Simulation summary

antipolar orthorhombic (Pbca) Hf0.5Zr0.5O2 with Ca on 6.25% of the cation sites and compensating vacancies on 3.12% of the O sites, clamped to the polar phase's (001) plane at +2% biaxial strain, in its own lowest orientation, one quasi-random Hf15Zr15Ca2O62 cell by r2SCAN+rVV10 (remark: not checked against measurements) => energy relative to the polar orthorhombic Pca2_1 film -34.2 meV per formula unit
monoclinic HfO2, space group P21/c, doped with gadolinium (6.25% of cation sites) and containing 1.56% compensating oxygen vacancies, +3% biaxial strain relative to the polar phase's (111) plane, lowest-energy orientation for this phase, one Hf30Gd2O63 SQS cell by LDA (remark: not checked against measurements) => energy relative to the polar orthorhombic Pca2_1 film -39.7 meV per formula unit
polar orthorhombic (Pca21) HfO2 with Ca on 6.25% of the cation sites and compensating vacancies on 3.12% of the O sites, clamped to the polar phase's (111) plane at -2% biaxial strain, in its own lowest orientation, one quasi-random Hf30Ca2O62 cell by LDA (remark: not checked against measurements) => energy relative to the polar orthorhombic Pca2_1 film 0.0 meV per formula unit
antipolar Pbca phase of ZrO2 with Er substituted on 6.25% of the cation sites and 1.56% of the O sites vacant for charge compensation, +2% biaxial strain relative to the polar phase's (001) plane, lowest-energy orientation for this phase, one Zr30Er2O63 SQS cell by r2SCAN+rVV10 (remark: not checked against measurements) => energy relative to the polar orthorhombic Pca2_1 film -18.6 meV per formula unit
vacancy-containing Hf0.5Zr0.5O2, antipolar o-phase (Pbca), 3.12% of O lattice sites unoccupied without compensation, -2% biaxial strain relative to the polar phase's (001) plane, lowest-energy orientation for this phase, one Hf16Zr16O62 SQS cell by r2SCAN+rVV10 (remark: not checked against measurements) => energy relative to the polar orthorhombic Pca2_1 film -45.1 meV per formula unit
tetragonal (P42/nmc) ZrO2 with Y on 12.5% of the cation sites and compensating vacancies on 3.12% of the O sites, clamped to the polar phase's (001) plane at -2% biaxial strain, in its own lowest orientation, one quasi-random Zr28Y4O62 cell by r2SCAN (remark: the same calculation in r2SCAN+rVV10 missed its lab check; a more distorted form of the stress-free polar phase is lower) => energy relative to the polar orthorhombic Pca2_1 film -54.0 meV per formula unit
monoclinic HfO2, space group P21/c, doped with indium (6.25% of cation sites) and containing 1.56% compensating oxygen vacancies, 0% biaxial strain relative to the polar phase's (111) plane, lowest-energy orientation for this phase, one Hf30In2O63 SQS cell by HSE06 on r2SCAN+rVV10 geometries (remark: not checked against measurements; the monoclinic phase is strongly distorted) => energy relative to the polar orthorhombic Pca2_1 film 4.3 meV per formula unit
HfO2 + 12.5 at.% Ti (cation basis), orthorhombic Pbca, antipolar, -2% biaxial strain relative to the polar phase's (001) plane, lowest-energy orientation for this phase, one Hf28Ti4O64 SQS cell by HSE06 on r2SCAN+rVV10 geometries (remark: not checked against measurements) => energy relative to the polar orthorhombic Pca2_1 film -42.7 meV per formula unit